Simulation summary

ordered GeSe₀.₇₅S₀.₂₅ (R3m, #160) was studied in rVV10, where its electron effective mass m* equals 0.34 m0.
A two-dimensional (2D) nanosheet of ZrPI (P3m1, #156) (2 layers) was studied in PBE+D3(BJ), where its electron effective mass m* equals 0.57 m0.